According to RPBE at r2SCAN's lattice, the sulfur–vacancy complex (S_C–V_C) in 4H-SiC (4H polytype, charge state +1, point group Cs) has a mean distance from S to 3 Si neighbours (for the defect's S) of 2.164 Å.